At the HSE06 level, a native phosphorus interstitial in GaP (gallium phosphide) (in its lowest form at each charge) (remark: not checked against measurements) shows a relaxation volume for q = +1, E_F at the VBM of 23.2 Å³, a relaxation volume in charge state +1 with the Fermi level at the conduction band minimum of 20.0 Å³, a (dE_f/dε_∥)_min over orientations, (001) biaxial strain, tension positive, q = +1, E_F = E_VBM of -224 meV/%, a max. slope of formation energy vs. (001) biaxial tensile strain across orientational variants of the defect, q = +1, E_F = VBM of 12 meV/%, a rate of change of the formation energy with uniaxial-stress tensile strain along [110], q = +1, Fermi energy at the valence band edge, lowest value over orientations of -118 meV/% and a strain coefficient of the formation energy (tension positive) for uniaxial loading along [110] with free lateral relaxation, most positive over orientations, charge +1, Fermi level at E_V of 24 meV/%.

At the PBEsol level, the Σ15 (5-12)[11-2] symmetric tilt grain boundary in fcc Ir (remark: the same calculation in r2SCAN missed its lab check) shows an E_GB of 2.025 J/m^2.

According to RPBE//r2SCAN+rVV10, the etch step (*O)3SiF + MeOH(g) → (*O)2SiF(OCH3) + *OH (MeOH breaking the Si-O back bond) on amorphous SiO2 with 4.1 OH per nm² (at the Si that starts bonded to F at 1.58, O at 1.60, O at 1.61 and O at 1.63 Å, whose 1.63 Å bond breaks, 1.45 nm² cell) (remark: r2SCAN+rVV10 missed its lab check on barriers; one patch of a glass that a learned potential made; one site of one small amorphous model; the reference surface relaxed to a lower form; the surface is metastable, as it has a lower form) has an activation energy from the adsorbed state of 1.43 eV, an E_TS (relative to separated reactants) of 1.35 eV and a backward activation energy E_a,b of 2.16 eV.

According to r2SCAN, an Al atom dissolved interstitially in amorphous Al2SiO5 (charge 0, mean over cells' lowest sites) (remark: not checked against measurements; a learned potential made the glass) has a heat of solution relative to bulk Al of 1.24 eV and a solution energy referenced to the isolated Al atom of -2.34 eV.

At the PBE0-D3(BJ) level, the gas-phase reaction Ba(iPrCp)2 → Ba(iPrCp) + iPrCp shows a min. d(Ba-C) to the dissociating ligand, reactant structure of 2.896 Å, a maximum Ba-C distance to the leaving ligand in the reactant of 2.955 Å, a total Wiberg-Mayer bond order to the leaving ligand of 0.37, a Bader charge of the leaving ligand in the reactant of -0.72 e and a vertical bond dissociation energy, electronic energy only of 390 kJ/mol.

At the RPBE on rescaled r2SCAN geometries level, a free-standing 4.01 nm thick (110) film of Mo (Im-3m) (18 atomic layers, 300 K, current along [1-1-1]) (remark: not checked against measurements) shows a Sharvin conductance per unit width with E_F shifted by -0.2 eV of 59.7 G₀/nm, a Sharvin conductance per unit width with E_F shifted by -0.1 eV of 61.4 G₀/nm, a Sharvin conductance per unit width with E_F shifted by +0.1 eV of 67.9 G₀/nm and a Sharvin conductance per unit width with E_F shifted by +0.2 eV of 74.3 G₀/nm.

At the HSE06//r2SCAN+rVV10 level, initially bare amorphous InGaZnO4, after replacing 3.4 O per nm² by S (1.16 nm² cell) (remark: one patch of a glass that a learned potential made) shows a vacuum-level shift ΔE_vac from the unmodified surface, with the slab-interior potential as reference of 0.15 eV.

According to r2SCAN ΔSCF on r2SCAN+rVV10 geometries, a surface Co atom (bonded to 9 Co, and to Cl and Mo of the adsorbate; level with the adsorbate-free surface's top heavy atom; one of 4 alike) beside reacted MoCl5 (split into Cl4Mo (on Co) and Cl (on Co)) on bare Co(0001) (coverage 1.19 per nm²) (remark: its lab check passed, but had no case like this; other products may be lower; about the mean of a spin-split line) has a XPS chemical shift of Co 2p3/2 from the substrate component of -0.27 eV, a Co 2p3/2 BE shift from the substrate line (initial-state part only) of -0.15 eV and a core-hole screening contribution to the Co 2p3/2 BE shift relative to the substrate signal of -0.12 eV.

According to LAK ΔSCF on r2SCAN geometries, an In atom (neighbours O at 2.08, 2.10, 2.14, 2.18 and 2.41 Å; nearest metal Zn at 3.23 Å; 2.12 Å from the defect) at an O vacancy (charge +2; the missing O was bonded to 1 In, 1 Ga and 1 Zn; nearest metals Ga at 1.9 Å, In at 2.1 Å, Zn at 2.3 Å, Zn at 3.2 Å and Zn at 3.3 Å) in a-In–Ga–Zn–O with cation ratio In:Ga:Zn = 1:1:4 (remark: not checked against measurements; a learned potential made the glass; includes a lasting rearrangement of the glass; without the cell's charged background, about 0.2 eV higher per unit of positive charge) has an In 3d XPS binding energy shift vs. the mean over In atoms in the defect-free film of 0.49 eV.

At the HSE06+rVV10 on r2SCAN+rVV10 geometries level, one hafnium atom on a suspended hexagonal BN single layer with a four-atom nanopore centred on a missing B site, its three neighbours also missing (remark: the same calculation in r2SCAN+rVV10 missed its lab check) shows a −ΔE_ads at the most stable site, relative to the free atom of 3.53 eV and an energy relative to an adatom on the pristine sheet at its deepest site of -2.75 eV.

According to r2SCAN+rVV10, one Co atom on free-standing monolayer 1T-SnS2 with two S vacancies, one in each face and as close as they can be (at the transition state for passing through) has a distance of the atom from the monolayer mid-plane of 0.01 Å, a Q_B(Co) of 0.19 e, a Hirshfeld spin moment of Co of 1.38 μ_B, a net spin moment of 1 μ_B, a d_min(Co–S) of 2.21 Å and a d_min(Co–Sn) of 2.40 Å.

At the DD-r2SCAN level, Ti on Ga's site in zinc-blende GaAs (F-43m) (in its lowest form at each charge) shows a lowest eigenvalue of the elastic dipole tensor in charge state 0 (positive for lattice expansion) of 2.4 eV, an intermediate principal elastic dipole component, charge 0 (sign convention: positive = expansive) of 2.4 eV and a highest principal component of the elastic dipole tensor, P_max (charge state 0, positive for expansion of the host) of 4.0 eV.

At the B2GP-PLYP-D3(BJ)//ωB97X-D3(BJ) level, gaseous AlH3(AsH3) (name: (arsine)trihydridoaluminium) (remark: not checked against measurements) shows a vertical ionization energy of 10.28 eV, an adiabatic ionisation energy of 9.07 eV, an AEA to a weakly bound anionic complex of fragments of 0.50 eV and a VDE (anion optimizes to a loose complex of fragments) of 2.83 eV.

According to r2SCAN+rVV10 on rescaled rev-vdW-DF2 geometries, Hf_Ni in NiSi(111) (Ni/Si-terminated, site depth 1.7 Å) (axes b < a < c, Hf relaxes off the site) (remark: the same calculation in rev-vdW-DF2 missed its lab check on pure metals; a host atom moved far off its site; reference state: metastable, as a structure with a displaced host atom lies lower) has a segregation energy relative to the equivalent site 4.0 Å below the surface (negative if this site is favored) of -1.27 eV.

According to LAK, SrOs2P2 (I4/mmm, tetragonal) (r2SCAN structure) has a Fermi velocity averaged over the Fermi surface of 5.49 ×10⁵ m/s.

According to r2SCAN+rVV10, a freestanding (110)-oriented film of SnO2 in the α-PbO2 structure (Pbcn, 4 cation layers thick) (indexed on a 4.7 × 5.7 × 5.2 Å cell, bare) (remark: not checked against measurements) has a cation interlayer distance d_1,2, counted from the surface and averaged over the two sides of the slab of 3.622 Å and a cation interlayer distance d_2,3, counted from the surface and averaged over the two sides of the slab of 3.623 Å.

At the r2SCAN+rVV10 level, monoclinic HfO2, space group P21/c, with Ti substituted on 12.5% of the cation sublattice (clamped to the polar phase's (001) plane at 0% biaxial strain, in its own lowest orientation, one quasi-random Hf28Ti4O64 cell) (remark: not checked against measurements) shows a shortest axis of the pseudocubic unit cell of 4.978 Å, a length of the middle pseudocubic axis of 5.212 Å and a longest pseudocubic axis of 5.212 Å.

According to HISS, an O vacancy with added SH near the interface of amorphous HfO2 on amorphous In2O3 (0.6 Å into the amorphous In2O3 from interface 1) (remark: one site in one model; shallow levels aren't counted; the passivant doesn't stay bonded at the defect; includes a wider rearrangement of the stack) has a thermodynamically stable charge state with E_F at the valence band maximum of amorphous In2O3 of 3 e and a stable charge state at the CBM of amorphous In2O3 of 1 e.

According to ωB97X-D3(BJ), the gas-phase formation of HfHI3 and AlH2I from HfI4 and AlH3 via ligand exchange has a R_Hf–I (reacting bond in reactant 1) of 2.64 Å, a Mayer bond order of the first reactant's reacting hafnium–iodine bond of 1.26, an atomic charge of Hf in the first reactant from Hirshfeld population analysis of 0.39 e, a length of the reacting Al–H bond in the second reactant of 1.59 Å, an Al-H Mayer BO (reacting bond, reactant 2) of 0.95 and a q_Hirshfeld(Al) in reactant 2 of 0.49 e.

At the r2SCAN level, Ta-site Na in amorphous Ta50N32O18 (mean over sites) (remark: not checked against measurements; a learned potential made the glass; some hops don't start from their lowest state; sites were chosen for an easy hop of the host's atom) shows an impurity–vacancy binding energy with a neighboring V_Ta (positive values mean attraction) of 0.18 eV.

According to r2SCAN+rVV10, a substrate-free HfO2 film 8 cation layers thick, cut parallel to the (112) plane of the tetragonal P42/nmc crystal (indexed on a 3.6 × 3.6 × 5.2 Å cell, with 1 × (O replaced by 2 Cl) on each face per 36 Å² cell) (remark: not checked against measurements; it may have no barrier to the lower form; only metastable) has a surface stress σ_s parallel to the 5.04 Å side of the cell (+ tensile, − compressive) of -1.64 N/m, a surface stress τ transverse to the 5.04 Å unit-cell edge (τ > 0 tensile) of 1.89 N/m and a magnitude of the surface shear stress along the 5.04 Å cell edge of 0.65 N/m.

According to RPBE//r2SCAN+rVV10, the reaction Si2H5* → SiH2* + SiH3* (decomposition of an adsorbed fragment; the group's SiH3 moves to a surface Si atom that is three or more bonds from its site, and its Si atom bonds to a surface Si atom that is bonded to its site) at neighbouring atoms of two dimers in one row (Si-Si2H5 and Si-H) on Si(001) 2×1 surface without co-adsorbates (2.36 nm² cell) (remark: r2SCAN+rVV10 missed its lab check on barriers; a bare dimer is flat rather than buckled in some state; a spin crossing wasn't calculated; an unconfirmed saddle) has a barrier height of 1.11 eV and a ΔE‡_rev of 1.69 eV.

At the r2SCAN-D4//ωB97X-D3(BJ) level, the gas-phase dissociative ionization e⁻ + GeCl3(NEtMe) → GeCl3 + NEtMe⁺ (rearranged) + 2 e⁻ (remark: not checked against measurements) shows a 0 K thermochemical limit for the reaction of 8.09 eV.

According to optB88-vdW//rev-vdW-DF2, the reaction RhCl(PF3)2* + AlCl2* → Rh(PF3)2* + AlCl3* on the Al/Rh-terminated RhAl(110) surface (remark: this method puts whole depositions too far uphill) has a Δ_rE for separately adsorbed species of -0.74 eV.